Relaxed structures from a DFT study of these cases:
- an N vacancy with added F near the interface of h-BN on monolayer WSe2
- an N vacancy near the interface of h-BN on monolayer WSe2

They can include metastable forms and reference structures, such as a clean host or a free molecule. Learned potentials proposed many of the starting structures, and made any amorphous part.

A periodic cell (B84FN84Se32W16, charge -1), relaxed in r2SCAN+rVV10:
217
Lattice="13.1978 0 0 0 11.4296 0 0 0 16.7688" pbc="T T T"
Se 2.1 1.314 1.573
Se 5.396 1.309 1.578
Se 8.699 1.311 1.578
Se 11.995 1.309 1.573
Se 0.445 4.171 1.572
Se 3.748 4.17 1.575
Se 7.042 4.169 1.575
Se 10.344 4.17 1.573
Se 2.098 7.024 1.573
Se 5.4 7.028 1.578
Se 8.693 7.024 1.577
Se 11.997 7.03 1.573
Se 0.446 9.884 1.574
Se 3.745 9.887 1.577
Se 7.046 9.886 1.571
Se 10.342 9.885 1.578
W 0.449 0.361 3.239
W 3.746 0.361 3.241
W 7.048 0.356 3.24
W 10.348 0.359 3.241
W 2.096 3.219 3.239
W 5.395 3.215 3.242
W 8.696 3.218 3.24
W 11.995 3.216 3.238
W 0.448 6.074 3.238
W 3.749 6.075 3.241
W 7.046 6.072 3.241
W 10.348 6.074 3.24
W 2.095 8.93 3.24
W 5.4 8.935 3.24
W 8.692 8.932 3.24
W 11.995 8.933 3.241
Se 2.099 1.315 4.905
Se 5.395 1.308 4.905
Se 8.7 1.312 4.903
Se 11.996 1.31 4.905
Se 0.444 4.171 4.903
Se 3.745 4.17 4.905
Se 7.043 4.169 4.906
Se 10.346 4.17 4.903
Se 2.095 7.024 4.904
Se 5.4 7.029 4.904
Se 8.695 7.023 4.902
Se 11.998 7.027 4.904
Se 0.447 9.886 4.904
Se 3.743 9.886 4.902
Se 7.046 9.885 4.904
Se 10.342 9.885 4.904
B 8.984 0.161 8.247
B 7.571 7.509 8.243
N 6.627 8.595 8.2
B 7.099 9.958 8.206
N 8.516 10.231 8.197
B 4.743 10.774 8.245
N 6.155 11.048 8.197
B 2.386 0.162 8.318
N 3.799 0.434 8.269
N 10.4 0.434 8.272
B 6.627 0.977 8.258
N 8.041 1.249 8.281
B 4.271 1.795 8.296
B 10.871 1.794 8.32
N 5.685 2.067 8.296
B 8.513 2.609 8.316
N 3.328 2.882 8.33
N 9.927 2.882 8.323
B 6.157 3.426 8.316
N 7.571 3.698 8.328
B 3.8 4.243 8.329
B 10.398 4.243 8.335
N 5.214 4.515 8.312
B 8.042 5.059 8.305
N 2.857 5.332 8.342
N 9.456 5.332 8.318
B 5.685 5.876 8.294
N 0.5 6.149 8.348
N 7.099 6.147 8.264
B 3.329 6.693 8.337
B 9.926 6.694 8.32
N 4.742 6.964 8.307
B 0.973 7.51 8.348
N 2.387 7.783 8.347
N 8.985 7.782 8.275
B 5.215 8.324 8.263
B 11.813 8.325 8.338
N 0.03 8.597 8.34
B 2.86 9.142 8.32
B 9.457 9.143 8.259
N 4.273 9.413 8.28
N 10.872 9.414 8.306
B 0.501 9.958 8.331
N 1.916 10.231 8.32
B 11.342 10.774 8.3
N 12.756 11.047 8.327
B 0.029 0.978 8.354
N 1.443 1.25 8.362
N 12.284 2.067 8.361
B 1.914 2.61 8.362
B 12.756 3.427 8.37
N 0.972 3.699 8.38
N 11.813 4.516 8.353
B 1.443 5.06 8.359
B 12.283 5.877 8.355
N 11.34 6.965 8.353
N 7.096 9.962 11.058
B 6.63 8.616 11.318
B 8.493 10.231 11.317
B 6.165 11.038 11.318
N 8.977 0.161 11.439
N 6.626 0.975 11.44
N 7.565 7.518 11.438
N 5.216 8.332 11.44
N 9.447 9.148 11.438
N 4.745 10.776 11.439
B 8.037 1.249 11.488
B 7.097 6.161 11.55
B 8.977 7.789 11.486
B 4.274 9.418 11.488
N 2.387 0.162 11.61
B 3.806 0.431 11.552
B 10.386 0.432 11.553
N 0.026 0.979 11.636
B 1.443 1.25 11.636
N 4.271 1.794 11.579
N 10.863 1.794 11.612
B 5.687 2.061 11.551
B 12.278 2.067 11.638
N 1.913 2.612 11.637
N 8.508 2.611 11.582
B 3.33 2.883 11.624
B 9.921 2.884 11.614
N 6.155 3.427 11.603
N 12.752 3.429 11.644
B 0.97 3.701 11.646
B 7.568 3.703 11.605
N 3.799 4.246 11.629
N 10.394 4.247 11.631
B 5.215 4.519 11.615
B 11.808 4.518 11.641
N 1.441 5.063 11.643
N 8.037 5.066 11.603
B 2.858 5.337 11.636
B 9.45 5.338 11.61
N 5.684 5.881 11.578
N 12.28 5.88 11.637
B 0.497 6.152 11.643
N 3.329 6.698 11.612
N 9.921 6.699 11.582
B 4.746 6.976 11.553
B 11.334 6.97 11.614
N 0.968 7.513 11.636
B 2.385 7.786 11.616
N 11.805 8.33 11.609
B 0.022 8.601 11.631
N 2.858 9.145 11.583
B 10.856 9.418 11.552
N 0.497 9.961 11.629
B 1.914 10.232 11.614
N 11.335 10.777 11.579
B 12.749 11.048 11.624
F 7.098 9.953 13.435
B 2.384 0.159 14.946
B 0.025 0.974 14.892
N 1.438 1.246 14.884
B 10.865 1.787 14.942
N 12.28 2.064 14.884
B 1.909 2.606 14.884
B 8.502 2.589 14.938
N 3.32 2.879 14.92
N 9.92 2.875 14.918
B 6.149 3.417 14.943
B 12.749 3.423 14.87
N 0.965 3.695 14.86
N 7.565 3.686 14.913
B 3.794 4.238 14.915
B 10.388 4.237 14.899
N 5.206 4.507 14.933
N 11.805 4.512 14.882
B 8.033 5.049 14.949
B 1.437 5.056 14.88
N 2.849 5.327 14.897
N 9.448 5.327 14.919
B 12.274 5.875 14.882
N 0.494 6.145 14.889
B 3.327 6.688 14.92
B 9.912 6.697 14.934
N 11.333 6.962 14.889
B 0.972 7.507 14.888
N 2.385 7.778 14.893
B 11.808 8.323 14.92
N 0.028 8.593 14.896
B 2.869 9.14 14.936
B 0.502 9.954 14.91
B 7.096 9.951 14.887
N 1.915 10.226 14.924
N 12.757 11.043 14.923
N 3.789 0.433 15.037
N 10.404 0.431 15.034
N 8.035 1.236 15.019
B 4.265 1.789 14.991
N 5.676 2.065 15.003
B 5.679 5.868 14.986
N 7.093 6.131 15.033
N 4.734 6.952 14.989
N 8.977 7.78 15.025
N 4.274 9.409 15.02
N 10.875 9.409 14.996
B 11.341 10.77 14.987
B 8.983 0.14 15.112
B 6.612 0.96 15.099
B 7.553 7.505 15.113
B 5.224 8.313 15.093
B 9.45 9.15 15.099
B 4.75 10.777 15.114
N 6.614 8.561 15.251
N 8.539 10.229 15.256
N 6.133 11.061 15.255

A periodic cell (B84FN84Se32W16, charge -1), relaxed in r2SCAN+rVV10:
217
Lattice="13.1978 0 0 0 11.4296 0 0 0 16.7688" pbc="T T T"
Se 1.476 1.803 1.591
Se 4.771 1.802 1.604
Se 8.07 1.802 1.604
Se 11.366 1.801 1.592
Se 3.125 4.663 1.591
Se 6.417 4.665 1.596
Se 9.717 4.663 1.59
Se 13.017 4.664 1.586
Se 1.473 7.519 1.59
Se 4.776 7.523 1.6
Se 8.066 7.52 1.602
Se 11.37 7.522 1.591
Se 3.121 10.381 1.601
Se 6.421 10.38 1.618
Se 9.717 10.378 1.604
Se 13.019 10.377 1.591
W 3.121 0.855 3.266
W 6.421 0.854 3.272
W 9.722 0.854 3.266
W 13.021 0.853 3.255
W 1.471 3.712 3.252
W 4.77 3.71 3.262
W 8.07 3.711 3.26
W 11.37 3.71 3.254
W 3.122 6.567 3.258
W 6.421 6.567 3.267
W 9.722 6.567 3.258
W 13.02 6.568 3.255
W 1.471 9.424 3.259
W 4.77 9.425 3.268
W 8.072 9.424 3.271
W 11.371 9.426 3.259
Se 1.467 1.811 4.923
Se 4.769 1.807 4.931
Se 8.072 1.811 4.93
Se 11.376 1.807 4.922
Se 3.115 4.662 4.921
Se 6.421 4.661 4.927
Se 9.721 4.661 4.92
Se 13.019 4.663 4.918
Se 1.471 7.518 4.921
Se 4.767 7.519 4.929
Se 8.075 7.514 4.929
Se 11.371 7.52 4.922
Se 3.116 10.378 4.928
Se 6.418 10.375 4.934
Se 9.725 10.378 4.93
Se 13.019 10.378 4.922
B 0.527 0.474 8.34
B 7.124 0.471 8.3
N 1.94 0.746 8.32
N 8.54 0.745 8.28
B 4.768 1.29 8.288
B 11.366 1.291 8.319
N 6.181 1.563 8.269
N 12.781 1.563 8.326
B 2.411 2.107 8.323
B 9.009 2.105 8.3
N 3.823 2.38 8.311
N 10.423 2.379 8.32
B 0.054 2.924 8.337
B 6.652 2.921 8.291
N 1.468 3.196 8.33
N 8.067 3.196 8.29
B 4.296 3.739 8.333
B 10.894 3.74 8.348
N 5.709 4.01 8.31
N 12.308 4.011 8.349
B 1.94 4.557 8.347
B 8.538 4.556 8.318
B 6.181 5.371 8.307
B 12.78 5.372 8.346
N 0.997 5.645 8.337
N 7.596 5.644 8.295
B 3.826 6.188 8.328
B 10.423 6.189 8.335
N 5.239 6.459 8.302
N 11.838 6.461 8.337
B 1.469 7.006 8.332
B 8.065 7.006 8.296
N 2.882 7.277 8.31
N 9.482 7.277 8.297
B 5.71 7.822 8.289
B 12.309 7.822 8.33
N 0.525 8.094 8.337
N 7.123 8.093 8.282
B 3.355 8.639 8.3
B 9.951 8.639 8.3
N 4.767 8.91 8.271
N 11.367 8.911 8.307
B 0.998 9.455 8.343
B 7.593 9.456 8.309
N 2.41 9.726 8.316
N 9.01 9.726 8.288
B 5.242 10.272 8.298
B 11.839 10.272 8.326
N 6.654 10.543 8.295
B 2.885 11.087 8.307
B 9.48 11.086 8.295
N 4.296 11.36 8.274
N 10.897 11.36 8.301
N 3.353 4.828 8.358
N 9.952 4.828 8.354
N 0.055 10.544 8.358
N 7.125 0.502 11.319
N 7.605 9.438 11.329
N 5.206 10.268 11.328
B 8.517 0.752 11.433
B 6.189 1.561 11.433
B 7.128 8.107 11.437
B 4.758 8.927 11.439
B 8.991 9.72 11.437
B 4.292 11.348 11.439
N 4.763 1.29 11.495
N 9.007 2.115 11.506
N 6.648 2.934 11.502
B 8.061 3.199 11.527
N 8.066 7.002 11.505
B 9.476 7.278 11.53
N 5.705 7.829 11.495
N 3.338 8.637 11.51
N 9.951 8.634 11.506
B 2.401 9.727 11.537
N 2.866 11.088 11.513
N 9.47 11.088 11.493
N 0.515 0.474 11.606
B 1.932 0.744 11.576
N 11.357 1.29 11.593
B 12.77 1.561 11.611
N 2.406 2.106 11.596
B 3.827 2.372 11.568
B 10.414 2.38 11.57
N 0.049 2.922 11.618
B 1.465 3.193 11.616
N 4.292 3.74 11.592
N 10.891 3.741 11.602
B 5.708 4.017 11.562
B 12.304 4.011 11.615
N 1.935 4.556 11.621
N 8.535 4.56 11.571
B 3.352 4.83 11.607
B 9.947 4.829 11.586
N 6.177 5.379 11.574
N 12.776 5.372 11.619
B 0.993 5.644 11.619
B 7.592 5.649 11.553
N 3.82 6.191 11.591
N 10.421 6.188 11.584
B 5.237 6.475 11.561
B 11.832 6.461 11.602
N 1.461 7.004 11.607
B 2.876 7.28 11.573
N 12.303 7.82 11.601
B 0.518 8.094 11.602
B 11.357 8.909 11.568
N 0.985 9.454 11.59
N 11.827 10.271 11.589
B 0.041 10.543 11.598
B 10.875 11.358 11.565
B 6.646 10.548 11.684
F 6.648 10.558 13.157
N 12.29 0.193 14.923
B 1.923 0.737 14.938
B 12.761 1.553 14.894
N 0.977 1.825 14.883
B 10.402 2.367 14.932
N 11.817 2.642 14.891
B 1.448 3.185 14.887
B 8.043 3.176 14.932
N 2.861 3.457 14.918
N 9.459 3.455 14.911
B 5.69 3.998 14.935
B 12.288 4.003 14.878
N 0.505 4.275 14.872
N 7.104 4.27 14.91
B 3.334 4.818 14.912
B 9.928 4.818 14.895
N 4.747 5.089 14.928
N 11.344 5.091 14.886
B 0.977 5.636 14.886
B 7.573 5.633 14.935
N 2.391 5.908 14.899
N 8.987 5.908 14.916
B 11.814 6.454 14.882
N 0.033 6.725 14.892
B 2.866 7.27 14.912
B 9.455 7.274 14.934
N 10.871 7.542 14.885
B 0.508 8.087 14.89
N 1.923 8.359 14.9
B 11.344 8.903 14.913
N 12.761 9.173 14.896
B 2.401 9.719 14.941
B 0.037 10.534 14.91
N 1.452 10.806 14.928
N 3.333 1.009 15.019
N 9.933 1.008 15.012
N 7.573 1.818 15.02
B 3.805 2.368 14.979
N 5.218 2.64 14.993
B 5.219 6.451 14.963
N 6.632 6.721 15.006
N 4.277 7.54 14.962
N 8.516 8.36 15.038
N 3.812 9.989 15.031
N 10.404 9.989 14.986
B 10.875 11.349 14.975
B 8.517 0.728 15.104
B 6.157 1.545 15.095
B 7.099 8.086 15.102
B 4.756 8.899 15.081
B 8.987 9.723 15.1
B 4.283 11.352 15.112
B 6.633 10.532 15.197
N 5.682 0.202 15.273
N 6.157 9.157 15.255
N 8.061 10.807 15.275

A periodic cell (B84FN84Se32W16, net moment 1 μB), relaxed in r2SCAN+rVV10:
217
Lattice="13.1978 0 0 0 11.4296 0 0 0 16.7688" pbc="T T T"
Se 1.998 0.787 1.586
Se 5.295 0.792 1.592
Se 8.597 0.794 1.612
Se 11.891 0.79 1.589
Se 0.34 3.644 1.583
Se 6.944 3.646 1.594
Se 3.647 3.652 1.583
Se 10.24 3.651 1.592
Se 1.994 6.506 1.583
Se 5.3 6.508 1.59
Se 8.592 6.506 1.594
Se 11.893 6.507 1.589
Se 0.341 9.366 1.587
Se 3.645 9.359 1.589
Se 6.94 9.367 1.61
Se 10.239 9.358 1.61
W 1.996 2.697 3.249
W 5.29 2.695 3.256
W 8.597 2.702 3.268
W 11.893 2.694 3.255
W 0.346 5.55 3.25
W 3.647 5.556 3.251
W 6.946 5.553 3.26
W 10.244 5.555 3.259
W 1.992 8.411 3.253
W 5.29 8.408 3.265
W 8.589 8.408 3.268
W 11.9 8.409 3.263
W 0.344 11.27 3.255
W 3.648 11.265 3.255
W 6.944 11.272 3.267
W 10.248 11.268 3.267
Se 1.997 0.792 4.917
Se 5.288 0.794 4.928
Se 8.598 0.791 4.932
Se 11.899 0.794 4.928
Se 0.345 3.646 4.918
Se 6.936 3.647 4.926
Se 3.64 3.653 4.918
Se 10.248 3.654 4.927
Se 1.994 6.505 4.918
Se 5.293 6.501 4.926
Se 8.593 6.502 4.93
Se 11.9 6.501 4.923
Se 0.348 9.368 4.924
Se 3.636 9.361 4.924
Se 6.94 9.367 4.932
Se 10.242 9.358 4.93
B 2.418 0.314 8.329
B 9.015 0.312 8.288
N 3.831 0.586 8.308
N 10.431 0.585 8.267
B 0.061 1.13 8.319
B 6.66 1.129 8.289
N 1.474 1.403 8.346
N 8.072 1.403 8.29
B 4.303 1.946 8.323
B 10.901 1.945 8.301
N 5.716 2.219 8.294
N 12.316 2.219 8.305
B 8.544 2.761 8.318
N 9.958 3.033 8.319
B 6.188 3.579 8.316
B 12.787 3.579 8.333
N 7.602 3.851 8.322
B 3.831 4.394 8.343
B 10.429 4.394 8.316
N 5.245 4.667 8.317
N 11.844 4.667 8.316
B 1.474 5.212 8.348
B 8.073 5.211 8.306
N 2.889 5.484 8.338
N 9.488 5.483 8.295
B 5.716 6.028 8.319
B 12.314 6.029 8.328
N 0.531 6.3 8.329
N 7.13 6.299 8.29
B 3.361 6.845 8.336
B 9.958 6.845 8.297
N 4.773 7.117 8.333
N 11.372 7.117 8.32
B 1.003 7.661 8.334
B 7.602 7.661 8.289
N 2.418 7.934 8.325
N 9.016 7.932 8.264
B 5.247 8.477 8.329
B 11.844 8.479 8.325
N 0.061 8.749 8.335
N 6.659 8.747 8.299
B 2.891 9.294 8.329
B 9.487 9.295 8.289
N 4.304 9.566 8.329
N 10.904 9.566 8.295
B 0.532 10.11 8.322
B 7.133 10.109 8.294
N 1.947 10.382 8.317
N 8.545 10.382 8.255
B 4.776 10.926 8.307
B 11.373 10.926 8.29
N 6.188 11.199 8.272
N 12.789 11.198 8.297
B 1.946 2.763 8.363
N 3.359 3.034 8.355
N 1.004 3.852 8.361
N 9.014 0.343 11.319
N 9.494 9.277 11.322
N 7.094 10.109 11.331
B 10.408 0.595 11.433
B 8.075 1.405 11.437
B 9.016 7.943 11.437
B 6.645 8.768 11.443
B 10.882 9.558 11.434
B 6.18 11.187 11.444
N 6.652 1.13 11.496
N 10.896 1.955 11.513
N 8.537 2.775 11.512
B 9.95 3.04 11.537
N 9.954 6.842 11.511
B 11.364 7.118 11.54
N 7.594 7.669 11.495
N 5.227 8.477 11.521
N 11.84 8.475 11.513
B 4.29 9.567 11.547
N 4.755 10.929 11.521
N 11.357 10.928 11.488
N 2.404 0.315 11.613
B 3.821 0.585 11.584
N 0.047 1.131 11.598
B 1.461 1.402 11.618
N 4.295 1.947 11.602
B 5.714 2.214 11.573
B 12.304 2.221 11.579
N 1.937 2.763 11.627
B 3.353 3.034 11.623
N 6.181 3.581 11.596
N 12.78 3.581 11.612
B 0.995 3.852 11.626
B 7.596 3.858 11.57
N 3.824 4.396 11.627
N 10.423 4.399 11.583
B 5.24 4.671 11.613
B 11.836 4.669 11.599
N 1.467 5.212 11.629
N 8.065 5.22 11.58
B 2.881 5.485 11.628
B 9.481 5.489 11.562
N 5.709 6.032 11.597
N 12.309 6.028 11.597
B 0.523 6.301 11.614
B 7.125 6.314 11.566
N 3.349 6.845 11.616
B 4.765 7.121 11.582
N 0.994 7.661 11.611
B 2.407 7.934 11.612
B 0.048 8.749 11.576
N 2.873 9.295 11.599
N 0.517 10.111 11.594
B 1.931 10.383 11.607
B 12.765 11.199 11.567
B 8.534 10.386 11.683
F 8.557 10.396 13.143
B 2.416 0.31 14.888
N 3.832 0.58 14.922
B 0.055 1.125 14.908
N 1.471 1.398 14.871
B 4.302 1.941 14.909
N 12.308 2.213 14.919
B 1.942 2.759 14.856
N 3.357 3.03 14.865
N 9.953 3.027 14.923
B 6.187 3.573 14.908
B 12.78 3.574 14.88
N 0.999 3.848 14.857
N 7.6 3.843 14.897
B 3.829 4.391 14.872
B 10.423 4.39 14.898
N 5.243 4.664 14.892
N 11.838 4.664 14.891
B 1.47 5.209 14.865
B 8.07 5.207 14.913
N 2.886 5.481 14.874
N 9.483 5.483 14.921
B 5.715 6.027 14.902
B 12.307 6.028 14.887
N 0.526 6.298 14.881
N 7.129 6.298 14.946
B 3.359 6.844 14.875
N 4.774 7.117 14.89
N 11.365 7.117 14.924
B 0.996 7.661 14.876
N 2.413 7.932 14.883
B 5.252 8.479 14.948
B 11.831 8.48 14.949
N 0.051 8.748 14.888
B 2.889 9.292 14.888
N 4.304 9.564 14.921
B 0.526 10.107 14.903
N 1.943 10.379 14.894
N 12.78 11.195 14.948
B 6.659 1.122 15.049
B 10.891 1.936 14.973
N 5.716 2.212 14.953
B 8.54 2.749 14.954
B 9.95 6.849 14.973
B 7.6 7.66 15.043
B 4.781 10.922 14.973
B 11.364 10.923 15.045
N 10.421 0.58 15.108
N 8.071 1.393 15.084
N 9.012 7.935 15.105
N 6.661 8.749 15.075
N 10.892 9.565 15.077
N 6.19 11.191 15.105
B 9.007 0.297 15.226
B 9.475 9.301 15.224
B 7.141 10.107 15.222
N 8.541 10.378 15.504

A periodic cell (B84FN84Se32W16, net moment 1 μB), relaxed in r2SCAN+rVV10:
217
Lattice="13.1978 0 0 0 11.4296 0 0 0 16.7688" pbc="T T T"
Se 1.404 0.79 1.587
Se 4.706 0.798 1.608
Se 7.994 0.788 1.609
Se 11.296 0.794 1.586
Se 3.051 3.653 1.587
Se 6.349 3.652 1.598
Se 9.64 3.652 1.586
Se 12.947 3.651 1.582
Se 1.403 6.513 1.582
Se 4.7 6.511 1.593
Se 7.996 6.516 1.591
Se 11.294 6.507 1.582
Se 3.051 9.368 1.597
Se 6.343 9.371 1.61
Se 9.645 9.367 1.597
Se 12.944 9.368 1.584
W 12.95 5.558 3.248
W 1.399 2.699 3.251
W 4.697 2.705 3.265
W 8.001 2.699 3.265
W 11.296 2.701 3.251
W 3.048 5.557 3.254
W 6.351 5.558 3.261
W 9.648 5.557 3.253
W 1.396 8.416 3.255
W 4.697 8.413 3.268
W 7.998 8.416 3.267
W 11.299 8.411 3.254
W 3.052 11.273 3.264
W 6.348 11.271 3.274
W 9.653 11.272 3.264
W 12.948 11.273 3.252
Se 1.395 0.795 4.922
Se 4.698 0.8 4.935
Se 8.002 0.792 4.934
Se 11.305 0.8 4.922
Se 3.04 3.657 4.924
Se 6.35 3.654 4.928
Se 9.651 3.657 4.923
Se 12.947 3.654 4.915
Se 1.398 6.51 4.919
Se 4.694 6.503 4.927
Se 8.004 6.508 4.926
Se 11.299 6.504 4.918
Se 3.042 9.366 4.927
Se 6.344 9.366 4.937
Se 9.653 9.364 4.927
Se 12.944 9.37 4.92
N 6.362 11.188 8.242
B 2.592 0.304 8.319
B 9.189 0.303 8.303
N 4.004 0.575 8.295
N 10.604 0.575 8.322
B 0.235 1.12 8.329
B 6.833 1.117 8.284
N 1.649 1.393 8.337
N 8.248 1.392 8.297
B 4.476 1.934 8.3
B 11.075 1.935 8.333
N 5.89 2.208 8.268
N 12.49 2.208 8.327
B 2.121 2.752 8.336
B 8.718 2.751 8.314
N 3.534 3.024 8.319
N 10.134 3.024 8.33
B 6.361 3.567 8.291
B 12.961 3.569 8.339
N 1.177 3.841 8.333
N 7.776 3.84 8.294
B 4.005 4.384 8.312
B 10.604 4.384 8.331
N 5.418 4.657 8.299
N 12.018 4.658 8.34
B 1.648 5.202 8.338
B 8.246 5.201 8.312
N 3.062 5.473 8.31
N 9.661 5.473 8.309
B 5.889 6.018 8.32
N 7.303 6.289 8.32
B 3.534 6.834 8.318
B 10.132 6.835 8.326
N 4.947 7.106 8.321
B 1.177 7.65 8.346
B 7.774 7.651 8.31
N 2.591 7.922 8.312
N 9.19 7.922 8.299
B 5.42 8.467 8.302
B 12.018 8.467 8.344
N 0.235 8.739 8.346
N 6.834 8.737 8.29
B 3.064 9.284 8.301
B 9.66 9.284 8.298
N 4.477 9.554 8.273
N 11.076 9.556 8.309
B 0.707 10.1 8.324
B 7.303 10.1 8.283
N 2.119 10.372 8.305
N 8.719 10.372 8.271
B 4.949 10.916 8.286
B 11.546 10.917 8.317
N 12.961 11.189 8.309
B 12.489 6.019 8.36
N 0.705 6.29 8.359
N 11.547 7.107 8.355
N 6.825 1.149 11.318
N 7.305 10.083 11.324
N 4.905 10.915 11.327
B 3.991 0.564 11.439
B 8.221 1.4 11.431
B 5.885 2.211 11.433
B 6.827 8.75 11.437
B 4.457 9.574 11.44
B 8.692 10.365 11.434
N 2.567 0.305 11.517
N 9.169 0.305 11.486
N 4.463 1.937 11.491
N 8.707 2.761 11.511
N 6.347 3.581 11.509
B 7.761 3.845 11.535
N 7.765 7.648 11.512
B 9.175 7.924 11.54
N 5.404 8.475 11.495
N 3.038 9.283 11.518
N 9.651 9.281 11.512
B 2.101 10.373 11.545
B 10.576 0.575 11.566
N 0.215 1.121 11.61
B 1.631 1.392 11.58
N 11.057 1.937 11.596
B 12.47 2.208 11.616
N 2.105 2.753 11.598
B 3.525 3.02 11.569
B 10.115 3.027 11.577
N 12.946 3.569 11.625
B 1.165 3.84 11.621
N 3.992 4.387 11.593
N 10.591 4.387 11.611
B 5.407 4.664 11.568
B 12.004 4.658 11.625
N 1.635 5.203 11.626
N 8.234 5.205 11.582
B 3.051 5.477 11.612
B 9.647 5.476 11.599
N 5.876 6.026 11.58
N 12.475 6.018 11.629
B 0.692 6.291 11.628
B 7.291 6.296 11.562
N 3.519 6.838 11.596
N 10.12 6.835 11.597
B 4.936 7.121 11.566
B 11.532 7.107 11.615
N 1.16 7.651 11.617
B 2.576 7.927 11.581
N 12.002 8.467 11.612
B 0.217 8.741 11.612
B 11.057 9.555 11.576
N 0.685 10.101 11.599
N 11.527 10.918 11.593
B 12.94 11.189 11.605
B 6.344 11.192 11.688
F 6.36 11.206 13.142
N 10.59 0.579 14.92
B 0.23 1.124 14.882
N 1.646 1.395 14.89
B 11.064 1.939 14.888
N 12.482 2.212 14.878
B 2.116 2.755 14.889
N 3.53 3.025 14.923
N 10.12 3.026 14.89
B 12.953 3.573 14.87
N 1.171 3.845 14.877
N 7.766 3.845 14.946
B 3.999 4.387 14.907
B 10.592 4.388 14.878
N 5.412 4.659 14.918
N 12.008 4.662 14.87
B 1.642 5.207 14.873
B 8.235 5.207 14.903
N 3.056 5.479 14.896
N 9.651 5.479 14.898
B 5.882 6.024 14.9
B 12.48 6.024 14.856
N 0.698 6.296 14.858
N 7.295 6.3 14.9
B 3.529 6.842 14.904
B 10.121 6.842 14.894
N 4.942 7.116 14.919
N 11.537 7.114 14.862
B 1.171 7.658 14.872
N 2.587 7.931 14.915
B 12.007 8.475 14.873
N 0.226 8.745 14.87
N 11.062 9.563 14.917
B 0.701 10.106 14.898
N 2.115 10.377 14.949
B 11.535 10.923 14.907
N 12.953 11.194 14.9
B 2.594 0.307 14.963
B 9.175 0.309 15.032
B 4.472 1.936 15.037
B 8.704 2.75 14.959
B 6.353 3.565 14.979
B 7.763 7.664 14.966
N 9.179 7.931 14.951
B 5.414 8.476 15.036
B 3.063 9.293 14.98
B 9.645 9.295 14.981
N 4.003 0.576 15.086
N 8.233 1.395 15.079
N 5.883 2.208 15.108
N 6.825 8.751 15.087
N 4.474 9.564 15.107
N 8.704 10.38 15.105
B 6.82 1.111 15.229
B 7.286 10.117 15.232
B 4.955 10.924 15.233
N 6.354 11.194 15.513
